Simulation summary

| crystal | space group | case | theory | conduction band minimum below the vacuum level [eV] |
|---|---|---|---|---|
| AuAlTe2 | R3m | (11-20) surface, 4.5 Å film | revPBE+D3(BJ) | 3.3 |
| InGa$_2$P$_2$As (100) | Imm2 | 4.0 Å film | BLYP | 3.1 |